## TlSrSeBr [No. 160]
r2SCAN+rVV10 results
me*: 0.43 m_0

## Li2CeAcSe4 [P2/m]
r2SCAN+rVV10 results
me*: 3.20 m_0

## barium manganese carbonate [No. 148]
r2SCAN+U results
me*: 1.10 m_0

## CsAgPb₂Cl₆ [No. 1]
r2SCAN+rVV10 results
me*: 0.75 m_0